Calculated properties

compound, symmetry, case, functional, strain energy Es [meV/atom], tension-positive uniaxial stress [GPa]
Lu2TaNbO8, Immm, "+2.4% uniaxial strain along [001], other dimensions held", DFT-r2SCAN, 6.402, 7.089